DFT results

## MgScGaO4 (R3m)
WC results
remark: doubtful: it includes the strain energy of another functional's geometry
formation energy: -2.89 eV/atom

## In2NSb (P-4m2), under 3 GPa
r2SCAN results
theoretical E_gap: 0.00 eV

## TiSnSi2O8 (C2)
r2SCAN results
remark: doubtful: the cells may differ in a second way, such as a distortion that only some of them made, so their differences needn't come from the stated change
effective mass of electrons: 0.99 m_e

## ordered MoS0.5Se1.5 (P-3m1), (0001) in-plane biaxial strain of +0.75%
GFN1-xTB (tight binding) results
remark: doubtful: it relaxed to a cell whose proportions differ from the given one's by over 8%
V/N: 19.9 A^3/atom

## CuGaTi2O6 (P4/mmm)
MACE-MPA-0 (machine-learned potential) results
remark: without LO-TO splitting
top zone-centre optical mode: 783 1/cm

## ZrMoS4 (P-6m2), uniaxially strained by +1.5% along [11-20], zero transverse strain
PBE+D3(BJ) results
strain energy: 1.955 meV atom⁻¹
uniaxial normal stress (compression negative): 2.343 GPa

## Pb2Sn2I7Br, sheet, +1% biaxial strain in its plane
LDA results
theoretical minimum direct band gap: 2.362 eV

## AgCu11Al4 (P-4m2), under 9 GPa
PBE results
dilatation ΔV/V: -5.931 %